DFT results

compound, symmetry, case, theory, remark, formation energy [eV]
RuOsAs4, P2/m, "neutral vacancy on the As sublattice (next to 1 As, 1 Os and 2 Ru), 24-atom cell, from the pure elements", SCAN, doubtful: it includes the strain energy of another functional's geometry, 3.79
Sc4COCl4, -, "neutral vacancy on the Sc sublattice (next to 1 C, 3 Cl and 2 O) in a sheet, 20-atom cell, from the pure elements", PET-OMat-S (machine-learned potential), -, 2.26
ReSTe, I-4m2, "neutral Re antisite on the S site, 24-atom cell, from the pure elements", DFT (PBEsol), -, 5.32
ZnMgO2, Ima2, "neutral vacancy on the O sublattice (next to 2 Mg and 2 Zn), 32-atom cell, from the pure elements", MACE-MPA-0 (machine-learned potential), -, 5.27
GeSi5N8, R-3m, "neutral vacancy on the N sublattice (next to 1 Ge and 3 Si), 28-atom cell, from the pure elements", DFT (PBE), -, 3.96
Mo2Ti2CN, I-4m2, "neutral vacancy on the N sublattice, 30-atom cell, from the pure elements", PET-OMat-S (machine-learned potential), -, 3.14
TaNbRu6, C2/m, "neutral Ru vacancy (next to 1 Nb, 8 Ru and 3 Ta), 32-atom cell, from the pure elements", SevenNet-l3i5 (machine-learned potential), -, 1.54
LiOH, -, "neutral vacancy on the O sublattice in a sheet, 24-atom cell, from the pure elements", MACE-MPA-0+D3(BJ) (machine-learned potential), -, 4.74